Computed values

With the study of adsorption in HSE06+D4 (starting from r2SCAN+rVV10's structures), we obtain for the (001) tetragonal YCuOSe surface [#129] an E_ads of CO (HSE06+D4) of -0.66 eV.